{"compound": "Nb3MoRu2", "space_group": "P4/mmm", "system": "-0.75% strain applied along the [001] axis", "method": "WC", "remark": "doubtful: the k-mesh, or the interpolation on it, may be too coarse", "average DOS within approximately ±0.2 eV of the Fermi level [states/eV per atom]": 0.786}
{"compound": "KAlSe2", "space_group": "I-42d", "method": "DD-r2SCANH", "theoretical lowest direct band-gap energy E_dir [eV]": 4.574}
{"compound": "InGa5P2Sb4", "space_group": "P3m1", "method": "MACE-MPA-0 (machine-learned potential)", "remark": "without LO-TO splitting", "ω_max(Γ) [cm^-1]": 344}
{"compound": "super-tetragonal BiFeO3", "experimental value": "BiFeO3 (R3c): ordered moment 3.8 μB (for Fe, approximate)", "method": "TASK", "largest atomic spin magnetic moment [μ_B]": 4.049}
{"compound": "CoAg6Al", "space_group": "P4/mmm", "system": "+1.5% (001) biaxial strain", "method": "DFT (PBEsol)", "out-of-plane strain ε_⊥ for the (001) orientation [%]": -2.140}
{"compound": "TiAlPt10P2", "space_group": "I4/mmm", "method": "DFT (PBEsol)", "formation enthalpy [eV per atom]": -0.68}
{"compound": "Zr5SnN8", "space_group": "F-43m", "method": "MVS", "remark": "doubtful", "harmonic average of the effective mass of holes over crystal directions [m0]": 0.693}
{"compound": "In5Al3As4Sb4", "space_group": "R3m", "method": "BEEF-vdW", "V/N [A^3/atom]": 31.1}
{"compound": "ScNi2TaO6", "space_group": "R3", "method": "DFT (PBEsol)", "magnetic moment per atom [Bohr magnetons per atom]": 0.00}
{"compound": "C9H3Cl2NO2S", "space_group": "C2/c", "system": "P = 4.5 GPa", "method": "r2SCAN+D4", "theoretical lowest direct band-gap energy E_dir [eV]": 2.749}
{"compound": "SnPt2S3Se3", "space_group": "P3m1", "system": "-0.8% (0001) biaxial strain", "method": "EV93", "harmonic average of the effective mass of holes over crystal directions [m0]": 0.717}
{"compound": "VRuCoAl", "space_group": "P4mm", "system": "on the lattice of VRuCoGa", "method": "DFT (PBEsol)", "magnetic moment per atom [Bohr magnetons per atom]": 0.25}